Crystal & Space group & Theory & Result \\
\hline
Mg4HfTe6 & P-31m & r2SCAN+rVV10 & magnetization M 0.00 μB per atom \\
cubic RaBa$_{3}$O$_{4}$ & Pm$\bar{3}$m & r2SCAN & E$_{form}$ -2.69 eV/atom \\
tetragonal PdSi$_{9}$ & I$\bar{4}$m2 & r2SCAN & magnetization M 0.00 μB per atom \\
monoclinic LiSc$_{7}$Ta$_{4}$WC$_{9}$F$_{6}$ & Cm & r2SCAN & magnetization M 0.00 μB per atom \\